First-principles data

Crystal, Space group, Case, Theory, Remark, Result
PdV4, "I4/mmm, #139", -, PET-MAD-S 1.6 (machine-learned potential), -, lowest zone-center optical phonon frequency (negative if imaginary) 118.7 cm^-1
RhV, "Cmmm, #65", +1.5% biaxial strain in the (100) plane, SevenNet-0 (machine-learned potential), without LO-TO splitting, highest phonon wavenumber at q = 0 (without LO–TO splitting) 283 cm^-1
Al3Bi4In, "P3m1, #156", -, PBEsol, -, "C44 15.85 GPa; Hill-averaged Poisson ratio 0.298; speed of sound (longitudinal, polycrystalline) 3.230 km/s; transverse sound velocity v_t of the polycrystalline aggregate 1.732 km/s; θ_D from elastic constants 178.8 K"
BeZn3Se4, Pm, +0.8% biaxial strain in the (010) plane, r²SCAN0, -, computed VBM–CBM gap 3.8 eV
AlGaY, "P-6m2, #187", on the lattice of YAlSi, LDA (VWN), -, electronic density of states near the Fermi level (within about 0.2 eV) 0.481 states/eV per atom; mean Fermi speed 5.461 10⁵ m/s
Ag4GaInMg2, "P4/mmm, #123", -, r²SCAN, -, electronic density of states near the Fermi level (within about 0.2 eV) 0.195 states/eV per atom
La5YAu4Ag2, I4mm, -, optB86b-vdW, doubtful: it includes the strain energy of another functional's geometry, ΔE_f -0.6 eV per atom
AuCa2Co3, "R-3m, #166", +1% biaxial strain in the (10-10) plane, HSE06, -, electronic density of states near the Fermi level (within about 0.2 eV) 0.231 states/eV per atom; spin polarization around the Fermi energy 11.61 %; largest atomic spin magnetic moment 1.908 μ_B; strain energy 1.499 meV atom⁻¹; mean in-plane stress σ_∥ (positive = tensile) 1.180 GPa
AlCa3O, "Pm-3m, #221", "+1% uniaxial strain along [110], other dimensions held", HSE06, without LO-TO splitting, highest phonon wavenumber at q = 0 (without LO–TO splitting) 282 cm^-1
HgNa2S4Si, "I-42m, #121", -, optPBE-vdW, without LO-TO splitting, highest phonon wavenumber at q = 0 (without LO–TO splitting) 502 cm^-1
MgZnZrTiN4, P2/m, -, PBEsol, doubtful: the cell and its end members may not have kept one structure, alloy formation enthalpy from the P2/m parent compounds Mg2ZrTiN4 and Zn2ZrTiN4 -8.351 meV atom⁻¹
CoNiS2, "R-3m, #166", -, r²SCAN, -, electronic density of states near the Fermi level (within about 0.2 eV) 0.621 states/eV per atom; mean Fermi speed 2.264 10⁵ m/s; spin polarization around the Fermi energy -63.57 %; largest atomic spin magnetic moment 0.788 μ_B
CaF8Y2, "C2/m, #12", -, HSE06, -, average volume per atom 16 Å^3/atom
Pb4CGe3, P-4m2, +3% biaxial strain in the (001) plane, rev-vdW-DF2, doubtful: the result may have an error that comes from the set-up or the analysis; without LO-TO splitting, highest phonon wavenumber at q = 0 (without LO–TO splitting) 337 cm^-1
Co2GaTa, "Fm-3m, #225", -3.6% biaxial strain in the (001) plane, PBEsol, -, electronic density of states near the Fermi level (within about 0.2 eV) 0.739 states/eV per atom; mean Fermi speed 2.492 10⁵ m/s; spin polarization around the Fermi energy 27.88 %; largest atomic spin magnetic moment 0.590 μ_B; strain energy 13.75 meV atom⁻¹; mean in-plane stress σ_∥ (positive = tensile) -1.840 GPa
AuC2STi4, "P-6m2, #187", -, PBEsol, -, ΔE_f -1.1 eV per atom